DFT results

CdMgTeS (Pm) (+1.8% shear strain between [001] and [010]) was studied in evGW0@r2SCAN, where its calculated smallest direct gap equals 2.359 eV.
Bi2O2S (P-3m1) (+2% biaxial strain in the (0001) plane) was studied in r2SCAN meta-GGA, where its calculated smallest direct gap equals 2.224 eV.